Simulation summary

| compound | case | theory | remark | total ionisation cross section σ_ion for 500 eV electrons [Å²] | total ionisation cross section σ_ion for 1000 eV electrons [Å²] |
|---|---|---|---|---|---|
| gaseous N2 | name: nitrogen | binary-encounter-Bethe (BEB) theory on Hartree-Fock orbitals with an ωB97M-V threshold | not checked against measurements; its ionization threshold is unsure | 1.45 | 0.901 |
| gaseous BF3 | name: boron trifluoride | binary-encounter-Bethe (BEB) theory on Hartree-Fock orbitals with an ωB97M-V threshold | not checked against measurements; its ionization threshold is unsure | 2.69 | 1.74 |
| gaseous SbF5 | name: antimony pentafluoride | binary-encounter-Bethe (BEB) theory on Hartree-Fock orbitals with an ωB97M-V threshold | not checked against measurements; its ionization threshold is unsure | 4.61 | 2.97 |
| gaseous TaF5 | name: tantalum pentafluoride | binary-encounter-Bethe (BEB) theory on Hartree-Fock orbitals with an ωB97M-V threshold | not checked against measurements; Hartree-Fock's electronic state may differ from DFT's | 5.01 | 3.23 |